First-principles data

HfZr2VN4 (space group C2); MACE-MPA-0 (machine-learned potential) (remark: without LO-TO splitting); highest phonon wavenumber at q = 0 (without LO–TO splitting) 559 1/cm
Mo2NiCuAl4 (space group Amm2); GGA-PBEsol (remark: without LO-TO splitting); highest phonon wavenumber at q = 0 (without LO–TO splitting) 407 1/cm
alpha-Y2Si2O7, -0.5% uniaxial strain along [001]; r²SCAN (remark: without LO-TO splitting); highest phonon wavenumber at q = 0 (without LO–TO splitting) 1043 1/cm
TiCu5As (space group P4/mmm); PET-OMat-S (machine-learned potential) (remark: without LO-TO splitting); highest phonon wavenumber at q = 0 (without LO–TO splitting) 250 1/cm
Hf2Ta3Bi4 (space group Cm); PET-MAD-S 1.6 (machine-learned potential) (remark: without LO-TO splitting); highest phonon wavenumber at q = 0 (without LO–TO splitting) 171 1/cm
Na2AgAuSe2 (space group P-6m2); HSE (remark: without LO-TO splitting); highest phonon wavenumber at q = 0 (without LO–TO splitting) 181 1/cm
ordered Ge0.75Si0.25 (space group P21/m), +2% biaxial strain in the (001) plane, other dimensions held; GGA-PBEsol (remark: without LO-TO splitting); highest phonon wavenumber at q = 0 (without LO–TO splitting) 437 1/cm
ScBiO4 (space group Cmmm); MACE-MPA-0 (machine-learned potential) (remark: without LO-TO splitting); highest phonon wavenumber at q = 0 (without LO–TO splitting) 605 1/cm
Cu8Ru (space group I4/mmm); GFN1-xTB (tight binding) (remark: without LO-TO splitting); highest phonon wavenumber at q = 0 (without LO–TO splitting) 146 1/cm
Ca3BiClBr2 (space group P4/mmm); GGA-PBEsol (remark: without LO-TO splitting); highest phonon wavenumber at q = 0 (without LO–TO splitting) 240 1/cm
C5H5NO3S (space group P21/c), at 4 GPa; r2SCAN+D3(BJ) (remark: without LO-TO splitting); highest phonon wavenumber at q = 0 (without LO–TO splitting) 3310 1/cm
Pb4Zn2N2AsP (space group Pm); MACE-MPA-0+D3(BJ) (machine-learned potential) (remark: doubtful: it relaxed to a cell whose proportions differ from the given one's by over 8%; without LO-TO splitting); highest phonon wavenumber at q = 0 (without LO–TO splitting) 549 1/cm